Computed values

hydroxylated hexagonal La2O3(0001), with 10.0 OH per nm², surface O atom (bonded to H and 2 La, and to Hf of the adsorbate; 0.1 Å below the adsorbate-free surface's top heavy atom) beside the adsorbed product of the step O-Hf(C5H5)(NMe2)2* + H2O → O-Hf(C5H5)(NMe2)(OH)* + HNMe2 (earlier: HfCp(NMe2)3 binds at O-H and loses NMe2 as HNMe2), coverage 0.83 per nm² | HSE06 ΔSCF on r2SCAN+rVV10 geometries (remark: its lab check passed, but had no case like this; one of several forms of this termination; the surface is metastable, as it has a lower form; the product may have lower forms; a little less sure, as it converged slowly) | EB(O 1s) (adsorbate-free surface E_vac = 0, calibrated to one experimental line): 534.85 eV
fluorinated monoclinic HfO2(-111) surface with 18.3 F atoms per nm², one impact of a neutral 25 eV Ar atom, incident along the normal, on a line that passes 1.88 Å from F 1.8 Å above the top and 1.18 Å from F 1.2 Å above the top, slab at 0 K | r2SCAN+rVV10 on r2SCAN geometries (remark: not checked against measurements; a longer run might end differently; one trajectory, not a mean; too near zero to tell its sign) | energy of the relaxed post-impact slab and all outgoing species at rest, relative to the initial slab plus the isolated projectile: 0.09 eV
an N vacancy with added O near the interface of Si3N4 on the polar faces of Al0.25Ga0.75N, 1.2 Å into the amorphous Si3N4 from interface 1, the metal face, (0001), of Al0.25Ga0.75N against Si3N4 | HISS (remark: one site in one model; not checked against measurements) | O binding energy at fixed charge state q = +1 (free-atom reference, positive = bound): 9.06 eV | O BE w.r.t. isolated atom (Fermi level at Al0.25Ga0.75N VB maximum, positive = bound): 6.17 eV | O binding energy Eb (free-atom reference, positive if bound, EF at Al0.25Ga0.75N midgap): 9.06 eV | oxygen binding energy referenced to the isolated atom in the n-type limit (Fermi energy at the CBM of Al0.25Ga0.75N, positive if favorable): 6.88 eV
amorphous InGaO_x (In/Ga = 1/1), O atom (bonded to 2 In and 1 Ga; 3.12 Å from the defect) at interstitial H (charge -1; as a hydroxyl; nearest metals Ga at 2.5 Å, In at 2.5 Å, In at 2.7 Å, In at 2.7 Å and In at 2.8 Å) | LAK on r2SCAN geometries (remark: such values missed their lab check; a learned potential made the glass; it may ionize in a larger cell; metals trap two of the electrons, and in HSE06 such forms are almost never as stable as charge +1; includes a lasting rearrangement of the glass) | C_Q (e²qQ/h) of ¹⁷O: 4.95 MHz
w-AlN, B_Al-B_Al complex, charge +1, spin 1/2, about C1 symmetry, nucleus: Al with 4 N at 1.88 to 1.93 Å, 4.29 Å from the atom with the most spin | DD-PBE0 on HSE06 geometries (remark: the isotropic part lacks core polarization) | ²⁷Al Fermi contact coupling A_iso: 16.1 MHz | b(²⁷Al) = (A∥ − A_iso)/2: 2.78 MHz
the reaction CH4* → CH3* + H* on Ir(211) precovered with 8.2 CH3 per nm², 1.09 nm² cell | optB88-vdW//rev-vdW-DF2 (remark: the same calculation in rev-vdW-DF2 missed its lab check on clean surfaces' barriers; the barrier may be too high, as the path starts above the reactants' lowest state) | transition-state energy relative to the adsorbed reactant: 1.45 eV | reverse activation energy relative to the separately adsorbed products: 0.59 eV | apparent activation barrier, referenced to the gas-phase reactant: 1.26 eV | ETS(covered) − ETS(clean), both relative to the gas phase: 1.18 eV
initially bare Mo(110), then modified (added S: 7.2 per nm²), recoil ejection of MoS from the surface, kick along the outward normal to the group MoS as a whole with ligands that it shared with its neighbours, which has 10 Mo-Mo, 1 Mo-S and 3 S-Mo bonds to the surface and whose Mo lies 1.72 Å below the highest atom, 0.84 nm² cell at 0 K, one trajectory after a recoil of 11.58 eV | r2SCAN molecular dynamics | increase in potential energy at t = 13.98 fs: 1.90 eV | increase in potential energy at t = 27.99 fs: 3.75 eV | increase in potential energy at t = 43.03 fs: 5.00 eV | increase in potential energy at t = 60.42 fs: 6.27 eV | increase in potential energy at t = 84.27 fs: 7.82 eV | increase in potential energy at t = 108.74 fs: 8.71 eV
α-cristobalite SiO2(101) with 4.9 single silanols per nm², band of the O-H stretch of weakly hydrogen-bonded OH bonded to Si (one mode per cell) at the reacting site before the step O-HfCl3* + H2 → O-HfHCl2* + HCl (earlier: HfCl4 binds at O-H and loses Cl as HCl), 1.6 nm² cell | r2SCAN+rVV10 (remark: such values missed their lab check in r2SCAN+rVV10) | wave number (harmonic): 3776 cm⁻¹ | harmonic vibrational frequency upon H-to-D isotopic substitution: 2750 cm⁻¹
hydroxylated α-Al2O3(0001), with 15.3 bridging OH per nm², C atom (in a molecule with no bond to the surface; bonded to 3 H and Si; one of 6 alike) of intact adsorbed SiMe3(NHSiMe3), coverage 0.73 per nm² | r2SCAN on r2SCAN+rVV10 geometries | ground-state q_Bader(C): -0.72 e | Q_Bader of C (final state, incl. core-hole charge): -1.42 e | screening electrons gained by the adsorbate with the core hole (Bader count, which overstates charge transfer): 0.06 | highest minus lowest initial-state C 1s core-level shift (CLS) among like atoms: 0.12 eV
zincite (ZnO), V_Zn-Ag_Zn complex, charge +1, spin 1, about C1 symmetry, nucleus: Zn with 4 O at 1.94 to 2.02 Å, 3.97 Å from the atom with the most spin | r2SCAN on HSE06 geometries (remark: the ground state is unsure; the isotropic part lacks core polarization) | a_iso(⁶⁷Zn): -10.5 MHz | axial hyperfine parameter b(⁶⁷Zn) (where A∥ = a + 2b): -1.26 MHz
amorphous InZnO_x (In/Zn = 1/3), O atom (bonded to 1 In and 3 Zn; 3.13 Å from the defect) at an O vacancy (charge 0; the missing O was bonded to 1 In and 3 Zn; nearest metals Zn at 1.5 Å, Zn at 1.5 Å, In at 2.1 Å, Zn at 2.5 Å and Zn at 3.0 Å) | r²SCAN (remark: such values missed their lab check; a learned potential made the glass; it may ionize in a larger cell) | C_Q (e²qQ/h) of ¹⁷O: 2.19 MHz | electric field gradient asymmetry parameter: 0.75
tantalum carbide (TaC) (Fm-3m), stretched along [110], otherwise unconstrained | r²SCAN (remark: past the first instability in r2SCAN) | separation of the tantalum–carbon neighbours most extended by the load at 10% applied tensile strain: 2.313 Å | separation of the tantalum–carbon neighbours most extended by the load at 12.5% applied tensile strain: 2.336 Å | separation of the tantalum–carbon neighbours most extended by the load at 15% applied tensile strain: 2.360 Å | separation of the tantalum–carbon neighbours most extended by the load at 17.5% applied tensile strain: 2.385 Å | separation of the tantalum–carbon neighbours most extended by the load at 20% applied tensile strain: 2.410 Å | separation of the tantalum–carbon neighbours most extended by the load at 22.5% applied tensile strain: 2.435 Å
reaction Ru(dmbd)(CO)3* → Ru(CO)3* + dmbd* on Al-terminated RuAl(100) precovered with 14.9 Al per nm², 1.61 nm² cell, dmbd: 2,3-dimethylbutadiene | optB88-vdW//rev-vdW-DF2 (remark: the same calculation in rev-vdW-DF2 missed its lab check on clean surfaces' barriers; the surface itself rearranges; an adsorbed state may be short-lived; the barrier may be far too high, as the path may not begin at the reactant's lowest pose; the layer is metastable; only an estimate, as no saddle converged; further bonds break past the saddle) | transition-state energy relative to the adsorbed reactant: 1.48 eV
ZnF2(110) with one added ZnF2 unit, reaction Zn* + 2 F* + TMEDA(g) → ZnF2(TMEDA)(g) (TMEDA = tetramethylethylenediamine) at the added Zn atom (originally bonded to 5 F), 1.65 nm² cell | RPBE//r2SCAN+rVV10 (remark: not checked against measurements) | overall reaction energy, normalized per atom removed: -0.36 eV
4H-SiC, V_C-Ga_Si complex, 4H polytype, charge 0, spin 1/2, on the hexagonal site of Si and the quasi-cubic site of C, about Cs symmetry, nucleus: Si with 3 C at 1.87 to 1.91 Å, 3.19 Å from the atom with the most spin, mean of 2 alike | r2SCAN on HSE06 geometries (remark: the isotropic part lacks core polarization) | isotropic part of the ²⁹Si hyperfine tensor: -103 MHz | anisotropic ²⁹Si hyperfine constant b (A∥ = a + 2b): -9.99 MHz
Si_Ta substitutional defect at the (10-11) twin boundary in WC-type TaN, Γ = 1/0.90 atoms/nm² | PBEsol (remark: not checked against measurements) | free-surface minus interface segregation energy per solute atom (Rice-Wang, negative = embrittling), with the most stable site on either fracture surface: -2.60 eV